DFT results

At the DFT-PBEsol level, hcp Cd in P63/mmc shows a C33 of 49.24 GPa, a C44 of 12.55 GPa, a longitudinal sound speed in the polycrystalline material of 3.061 km/s, a polycrystalline shear wave velocity of 1.525 km/s and a Debye temperature from elastic constants of 184.1 K. In the lab, it shows a C33 of 49.9 GPa (hcp (Mg type), single crystal), a C44 of 18.5 GPa (hexagonal, single crystal, 293 K, ultrasonic), a longitudinal speed of sound of 2780 m/s (293 K), a transverse speed of sound of 1.5 km/s (293 K, isotropic solid) and a Debye temperature of 209 K (calorimetric, low-temperature limit).